{"formula": "α-cristobalite SiO₂(101) with a single-silanol density of 4.9 nm⁻²", "case": "band of the Si-O stretch of O bonded to Hf and Si (mixed with the Hf-O stretch of O bonded to Hf and Si; one mode per cell) at the reacting site after the step O-H* + HfCp(NMe2)3 → O-Hf(C5H5)(NMe2)2* + HNMe2, 1.6 nm² per periodic cell", "xc": "rev-vdW-DF2", "remark": "not checked against measurements; the product may have lower forms", "infrared intensity (per cell, field normal to the surface) [km/mol]": 360}